Calculated properties

r2SCAN run on orthorhombic WNi5Cu3 (#38) (remark: the magnetic order is undecided) finished: largest atom-resolved magnetic moment = 0.48 Bohr magnetons, volume magnetization μ0M = 0.06 T, modulus of the electron spin polarization P(EF) = 6 %, energy of the lowest non-ferromagnetic order relative to the ferromagnetic state = 0.0 meV per magnetic atom
r2SCAN+U run on Ba3MnO4 (P-421c) finished: largest atom-resolved magnetic moment = 4.04 Bohr magnetons, volume magnetization μ0M = 0.00 T, energy of the lowest non-ferromagnetic order relative to the ferromagnetic state = -8.4 meV per magnetic atom
r2SCAN run on orthorhombic MnTi2O5 (#55) finished: largest atom-resolved magnetic moment = 4.23 Bohr magnetons, volume magnetization μ0M = 0.00 T, energy of the lowest non-ferromagnetic order relative to the ferromagnetic state = -13 meV per magnetic atom
r2SCAN run on tetragonal V2W15In2 (#123) finished: largest atom-resolved magnetic moment = 1.42 Bohr magnetons, volume magnetization μ0M = 0.00 T, modulus of the electron spin polarization P(EF) = 0.00 %, energy of the lowest non-ferromagnetic order relative to the ferromagnetic state = -4 meV per magnetic atom